First-principles data

| Formula | Case | Functional | Remark | Result |
|---|---|---|---|---|
| the reaction Al(Me-amd)(CH3)2* → Al(CH3)2* + Me-amd* on Ru(0001) | Me-amd: N,N'-dimethylacetamidinate | r²SCAN+rVV10//rev-vdW-DF2 | the same calculation in rev-vdW-DF2 missed its lab check; a bond is so stretched that an adsorbate may be little more than its pieces | transition-state energy relative to the adsorbed reactant 0.42 eV |
| reaction Al(EtCp)I* → AlI* + (EtCp)* on Al/Ir-terminated IrAl(110) | - | rev-vdW-DF2 | this method missed its lab check | transition-state energy relative to the adsorbed reactant 0.27 eV |
| the reaction Ni(CO)3* → Ni(CO)2* + CO* on Al/Ni-terminated NiAl(110) | - | rev-vdW-DF2 | this method missed its lab check | transition-state energy relative to the adsorbed reactant 0.28 eV |
| CH$_3$CHCH$_2$_ads → CH$_3$CHCH_ads + H_ads on aluminum-terminated Al$_3$Ti(110) | - | rev-vdW-DF2 | this method missed its lab check | transition-state energy relative to the adsorbed reactant 0.85 eV; energy of the activated complex relative to the reactant in the gas phase 0.44 eV |
| WCl$_2$* → WCl* + Cl* on the Si-terminated tetragonal WSi$_2$(112) surface | - | r²SCAN+rVV10//rev-vdW-DF2 | the same calculation in rev-vdW-DF2 missed its lab check | transition-state energy relative to the adsorbed reactant 0.02 eV |
| reaction RuO4* → RuO3* + O* on Al-terminated RuAl(100) precovered with 2.8 CH3 per nm² | periodic surface cell of 1.07 square nanometres | r²SCAN+rVV10//rev-vdW-DF2 | the same calculation in rev-vdW-DF2 missed its lab check on clean surfaces' barriers; the surface itself rearranges; the barrier may be too high, as the path starts above the reactants' lowest state | transition-state energy relative to the adsorbed reactant 1.09 eV |
| SiHCl$_3$* dissociation into SiCl$_3$* and H* on Si-terminated CoSi$_2$(111) with 9.0 preadsorbed Cl atoms per nm² | periodic surface cell of 1.12 square nanometres | rev-vdW-DF2 | this method missed its lab check on clean surfaces' barriers; the surface itself rearranges; the barrier may be too high, as the path starts above the reactants' lowest state; the layer rearranges into a higher form than its reference, and a lower one may exist; may include a further rebuilding of the surface | transition-state energy relative to the adsorbed reactant 2.66 eV |
| the reaction BF* → B* + F* on W(110) | - | RPBE//rev-vdW-DF2 | - | transition-state energy relative to the adsorbed reactant 1.47 eV |
| reaction Ru(C6H6)(chd)* → Ru(C6H6)* + chd* on Ru/Si-terminated CsCl-type RuSi(110) | chd: 1,3-cyclohexadiene | r²SCAN+rVV10//rev-vdW-DF2 | the same calculation in rev-vdW-DF2 missed its lab check; only an estimate, as no saddle converged | transition-state energy relative to the adsorbed reactant 3.23 eV; energy of the activated complex relative to the reactant in the gas phase 2.23 eV |
| splitting of surface-bound HBr into adsorbed bromine and hydrogen atoms on Si-terminated NbSi$_2$(10$\bar{1}$2) | - | r²SCAN+rVV10//rev-vdW-DF2 | the same calculation in rev-vdW-DF2 missed its lab check; the saddle is mainly another motion than the bond's breaking | transition-state energy relative to the adsorbed reactant 0.09 eV; energy of the activated complex relative to the reactant in the gas phase -0.19 eV |
| the reaction N2* → 2 N* on Mo(321) | - | RPBE//rev-vdW-DF2 | - | transition-state energy relative to the adsorbed reactant 0.23 eV; energy of the activated complex relative to the reactant in the gas phase -0.76 eV |
| bond scission of adsorbed CHCHCHC that gives CCHCHC* and H* on iridium (211) | - | RPBE//rev-vdW-DF2 | the barrier may be far too high, as the path may not begin at the reactant's lowest pose | transition-state energy relative to the adsorbed reactant 0.65 eV |
| elementary step Al(C$_2$H$_5$)$_2$F* → Al(C$_2$H$_5$)$_2$* + F* at the Al/Co-terminated (110) surface of CoAl | - | optB88-vdW//rev-vdW-DF2 | the same calculation in rev-vdW-DF2 missed its lab check; further bonds break past the saddle | transition-state energy relative to the adsorbed reactant 0.69 eV; energy of the activated complex relative to the reactant in the gas phase -1.10 eV |
| the reaction CHCHCHCHCHCH* → CHCHCHCHCHC* + H* on Al-terminated γ-TiAl(110) | - | RPBE//rev-vdW-DF2 | - | transition-state energy relative to the adsorbed reactant 0.60 eV |
| the reaction CH3C(N)NC(CH2)CH2O* → CH3C(N)NC(CH2)CHO* + H* on Cu(111) | - | optB88-vdW//rev-vdW-DF2 | the same calculation in rev-vdW-DF2 missed its lab check | transition-state energy relative to the adsorbed reactant 0.97 eV |
| bond scission of adsorbed CHCCHC that gives CCHCC* and H* on cobalt (0001) | - | optB88-vdW//rev-vdW-DF2 | the same calculation in rev-vdW-DF2 missed its lab check | transition-state energy relative to the adsorbed reactant 1.19 eV |
| bond scission of adsorbed CHCHCHCHC that gives CHCCHCHC* and H* on nickel (111) | - | r²SCAN+rVV10//rev-vdW-DF2 | the same calculation in rev-vdW-DF2 missed its lab check | transition-state energy relative to the adsorbed reactant 0.98 eV |
| reaction Mo((CH3)3CN)2(N(CH3)2)2(NH2)* → Mo((CH3)3CN)2(HN(CH3)2)(N(CH3)2)(NH)* on Mo/N-terminated β-Mo2N(001) | - | RPBE//rev-vdW-DF2 | the program warned about an electronic state; a much lower path may exist | transition-state energy relative to the adsorbed reactant 1.38 eV |
| the reaction Al(N(CH3)2)I2* → AlI2* + N(CH3)2* on Al/Sc-terminated Al3Sc(111) | - | r²SCAN+rVV10//rev-vdW-DF2 | the same calculation in rev-vdW-DF2 missed its lab check | transition-state energy relative to the adsorbed reactant 0.97 eV; energy of the activated complex relative to the reactant in the gas phase -1.43 eV |
| scission of surface-bound CH$_2$NCH into surface-bound CH$_2$N and CH on the Al termination of θ-CuAl$_2$(001) | - | rev-vdW-DF2 | this method missed its lab check | transition-state energy relative to the adsorbed reactant 1.30 eV |
| elementary step TiF$_3$* → TiF$_2$* + F* at the N/Ti-terminated (100) surface of TiN | - | r²SCAN+rVV10//rev-vdW-DF2 | the same calculation in rev-vdW-DF2 missed its lab check | transition-state energy relative to the adsorbed reactant 1.35 eV |
| surface reaction Ta(NH)Cl$_4$(a) → TaNCl$_4$(a) + H(a) on the N termination of ε-TaN(10$\bar{1}$1) | - | optB88-vdW//rev-vdW-DF2 | the same calculation in rev-vdW-DF2 missed its lab check; a bond is so stretched that an adsorbate may be little more than its pieces; the barrier may be far too high, as the path may not begin at the reactant's lowest pose | transition-state energy relative to the adsorbed reactant 2.02 eV |
| O$_2$(a) → 2 O(a) over Rh(111) predosed with O to 6.0 atoms/nm² | periodic surface cell of 1.01 square nanometres | RPBE//rev-vdW-DF2 | - | transition-state energy relative to the adsorbed reactant 0.43 eV; reverse reaction barrier with respect to separately adsorbed products 2.21 eV; ΔE$_{TS}$ relative to the clean surface (gas-phase reference for both) 0.79 eV |
| SiH$_2$SiH$_2$_ads → 2 SiH$_2$_ads on IrSi(011) (Si-term., b < a < c) | - | RPBE//rev-vdW-DF2 | an adsorbate has partly split; a pose with a barely broken bond is lower | transition-state energy relative to the adsorbed reactant 0.52 eV |
| reaction Ti(CH3CH(CH3)O)(CH3C(CH3)O)* → Ti(CH3CH(CH3)O)* + CH3C(CH3)O* on Si-terminated C54-TiSi2(111) | - | r²SCAN+rVV10//rev-vdW-DF2 | the same calculation in rev-vdW-DF2 missed its lab check; the barrier may be too low, as DFT didn't follow the whole path | transition-state energy relative to the adsorbed reactant 0.87 eV |
| elementary step Co(CH$_2$CHCH$_2$)(CO)* → Co(CO)* + CH$_2$CHCH$_2$* on the Co/Si termination of CoSi(100) in the presence of 12.8 preadsorbed Si atoms/nm² | periodic surface cell of 1.17 square nanometres | RPBE//rev-vdW-DF2 | the surface itself rearranges; the layer rearranges into a higher form than its reference, and a lower one may exist | transition-state energy relative to the adsorbed reactant 1.02 eV; reverse reaction barrier with respect to separately adsorbed products 1.46 eV; ΔE$_{TS}$ relative to the clean surface (gas-phase reference for both) 0.15 eV |
| elementary step Rh(CH$_2$CHCH)(CO)$_2$* → Rh(CO)$_2$* + CH$_2$CHCH* on RhAl(110) with mixed Al/Rh termination | - | optB88-vdW//rev-vdW-DF2 | the same calculation in rev-vdW-DF2 missed its lab check; the saddle has no imaginary mode on a rigid slab | transition-state energy relative to the adsorbed reactant 0.44 eV |
| elementary step CH$_3$C(CH)O* → CH$_3$CCH* + O* at the Ni/Si-terminated (111) surface of NiSi | - | optB88-vdW//rev-vdW-DF2 | the same calculation in rev-vdW-DF2 missed its lab check | transition-state energy relative to the adsorbed reactant 1.04 eV |
| the reaction (Cp)* → cyclo[CCHCHCHCH]* + H* on Si-terminated TaSi2(10-12) | - | rev-vdW-DF2 | this method missed its lab check | transition-state energy relative to the adsorbed reactant 0.96 eV |
| reaction cyclo[C(CHCH3)CHCHCHCH]* → cyclo[C(CH)CHCHCHCH]* + CH3* on Ni-terminated δ-Ni2Si(100) (axes b < a < c) | - | RPBE//rev-vdW-DF2 | - | transition-state energy relative to the adsorbed reactant 1.68 eV; energy of the activated complex relative to the reactant in the gas phase 0.55 eV |
| the reaction MoOI3* → MoOI2* + I* on Si-terminated hexagonal MoSi2(10-11) | - | r²SCAN+rVV10//rev-vdW-DF2 | the same calculation in rev-vdW-DF2 missed its lab check; the surface itself rearranges | transition-state energy relative to the adsorbed reactant 0.03 eV |
| SiHF_ads → SiH_ads + F_ads on silicon-terminated Mo$_3$Si(110) | - | r²SCAN+rVV10//rev-vdW-DF2 | the same calculation in rev-vdW-DF2 missed its lab check | transition-state energy relative to the adsorbed reactant 0.79 eV |